crystal & symmetry & system & theory & result \\
\hline
InAl5P4Sb2 & P3m1 & neutral Al-on-Sb antisite (next to 1 Al and 3 In), 48-atom cell, from the pure elements & PBEsol & formation energy E$_{f}$ 0.30 eV \\
Nb$_{6}$RhAu & Pm$\bar{3}$ & neutral rhodium-on-gold antisite defect, 32-site supercell & BEEF-vdW & density of states within about 0.4 eV of the Fermi energy 1.053 states/eV per atom \\